Q: What does r2SCAN meta-GGA give for tetragonal GaIn2Ag9 [P4/mmm, no. 123]?
A: The mean Bader effective charge Q_B of Ag is -0.13 e, the mean Bader effective charge Q_B of In is 0.44 e and the mean Bader effective charge Q_B of Ga is 0.25 e.

Task: estimate the r2SCAN meta-GGA result for Mg3ZrRh4 [P4/mmm].
Answer: zirconium electric field gradient (V_zz) 0.42 ×10²¹ V/m², Zr quadrupolar asymmetry parameter η_Q 0.00, magnitude of the Zr quadrupole coupling constant 1.77 MHz, maximum zirconium nuclear quadrupole resonance (NQR) frequency 0.532 MHz, rhodium electric field gradient (V_zz) -3.71 ×10²¹ V/m² and Rh quadrupolar asymmetry parameter η_Q 0.80

Q: What does r2SCAN meta-GGA give for orthorhombic Co3U2Si5 [Ibam, no. 72]?
A: The density of states at the Fermi energy including spin-orbit interaction is 0.39 per eV per atom.

Task: estimate the r2SCAN meta-GGA result for monoclinic Ta2Al2Sr4Li2ON8 [P21/c, no. 14].
Answer: volume 14.8 Å^3/atom

Task: estimate the r2SCAN meta-GGA result for MnRu5Ga4 [P4/mmm].
Answer: average Bader volume per Mn atom 9.9 Å^3, average Bader volume per Ru atom 16.2 Å^3 and average Bader volume per Ga atom 10.8 Å^3

Q: What does r2SCAN+rVV10 give for NaZnScCl6 [P-31c]?
A: The Zn–Cl nearest-neighbor distance is 2.46 Å, the Sc–Cl nearest-neighbor distance is 2.49 Å and the Na–Cl nearest-neighbor distance is 2.79 Å.

Task: estimate the r2SCAN+rVV10 result for monoclinic Ba2GeTe3 [C2/c, no. 15].
Answer: mean Bader effective charge Q_B of Ba 1.39 e, mean Bader effective charge Q_B of Ge 0.53 e and mean Bader effective charge Q_B of Te -1.10 e

Task: estimate the r2SCAN meta-GGA result for tetragonal AuNi2CoN [P4/mmm, no. 123].
Answer: K_0 216 GPa

Q: What does r2SCAN meta-GGA give for orthorhombic Ir3Cr2B5 [Imm2, no. 44]?
A: The elastic stiffness constant C44 is 211 GPa, the elastic stiffness constant C55 is 117 GPa and the elastic stiffness constant C66 is 146 GPa.

Q: What does r2SCAN shifted to the HSE06 gap give for monoclinic NpSc2CuO8 [C2/m, no. 12] (remark: Its Cu is formally divalent, but has no moment here. Opposed spins weren't tried, and may lie lower and have a far wider gap, so this state and its values may be false)?
A: The principal refractive index at 589 nm (28° from a) is 2.25, the refractive index n for 589 nm light polarised at 35° to the c axis is 2.65 and the refractive index n along [010] at λ = 589 nm is 2.76.

Q: What does r2SCAN+U give for rhombohedral SnCrNi2O6 [R3, no. 146]?
A: The K_0 is 206 GPa.

Task: estimate the r2SCAN meta-GGA result for tetragonal Ir2CeB2C [I4/mmm, no. 139].
Answer: absolute local spin moment on Ce including SOC 0.40 μ_B

Q: What does r2SCAN meta-GGA give for hexagonal Al12LaO19 [P63mc, no. 186]?
A: The average Bader volume per La atom is 18.7 Å^3, the average Bader volume per Al atom is 3.3 Å^3 and the average Bader volume per O atom is 12.7 Å^3.

Q: What does r2SCAN+U give for monoclinic RuMnLi3O6 [C2, no. 5]?
A: The mean Bader effective charge Q_B of Li is 0.91 e, the mean Bader effective charge Q_B of Mn is 1.98 e, the mean Bader effective charge Q_B of Ru is 2.09 e and the mean Bader effective charge Q_B of O is -1.13 e.

Q: What does HSE06 hybrid DFT give for tetragonal Sn4In2Ir4Ca [I-42m, no. 121]?
A: The theoretical energy gap is 0.08 eV.

Q: What does r2SCAN meta-GGA give for rhombohedral Ga6RhNiBa2 [R-3m, no. 166]?
A: The imaginary part of the interband dielectric function at 3 eV is 14 and the imaginary part of the interband dielectric function at 5 eV is 5.7.

Task: estimate the r2SCAN meta-GGA result for orthorhombic GaInRh [Pnma, no. 62].
Answer: Ga 4s PDOS per atom integrated over occupied states 1.0, gallium 4s band centre (filled states only, Fermi level at zero) -6.85 eV, Ga 4p PDOS per atom integrated over occupied states 2.1 and gallium 4p band centre (filled states only, Fermi level at zero) -3.93 eV

Q: What does r2SCAN meta-GGA give for tetragonal Cu2NaRbF8 [I-4, no. 82]?
A: The theoretical energy gap is 1.54 eV.

Q: What does r2SCAN meta-GGA give for orthorhombic Bi2GeO5 [Cmc21, no. 36]?
A: The modulus of rigidity (G) is 44.8 GPa, the Young's modulus (Y) is 110 GPa, the Poisson's ratio ν is 0.23, the mass density is 8.09 g/cm^3, the bulk modulus is 66.0 GPa and the A^U is 0.28.

Q: What does r2SCAN+U shifted to the HSE06 gap give for trigonal IrNiF6 [P-31c, no. 163]?
A: The refractive index for 589 nm light polarised normal to the c axis is 1.89 and the refractive index n in the crystallographic c direction at λ = 589 nm is 1.94.

Task: estimate the r2SCAN+U result for monoclinic FeCuBaF7 [C2, no. 5].
Answer: Ba 5p PDOS per atom integrated over occupied states 6.0, mean energy of the filled barium 5p states measured from the valence band edge -9.72 eV, Cu 3d PDOS per atom integrated over occupied states 9.1, mean energy of the filled copper 3d states measured from the valence band edge -2.80 eV, Fe 3d PDOS per atom integrated over occupied states 5.5 and mean energy of the filled iron 3d states measured from the valence band edge -5.83 eV

Task: estimate the HSE06 hybrid DFT result for rhombohedral TmNd3Tl4S8 [R-3m, no. 166] (remark: 4f levels left out).
Answer: theoretical band gap including spin-orbit coupling 2.01 eV

Q: What does r2SCAN+U shifted to the HSE06 gap give for Ca2LaUO6 [Pc]?
A: The RI (long-wavelength limit) is 1.96, the high-frequency dielectric constant ε_∞ is 3.84, the real part of the complex refractive index at 589 nm is 2.00, the birefringence Δn at long wavelengths is 0.045, the Δn at 589 nm is 0.047 and the constringence is 39.

Task: estimate the r2SCAN meta-GGA result for rhombohedral PdSr4O6 [R-3c, no. 167].
Answer: DOS effective mass m_d* of the conduction band 6.4 m0, effective density of states at the conduction band edge at 300 K 4e+20 cm^-3, energy separation to the next conduction band 0.00 eV, effective mass of holes 2.0 m0, m_dh* 2.0 m0 and effective density of states in the valence band at 300 K 6.9e+19 cm^-3